- orthorhombic Mo$_2$TiNbN$_4$ (Pmmm, #47): DFT-PBEsol volume 9.9 Å³/atom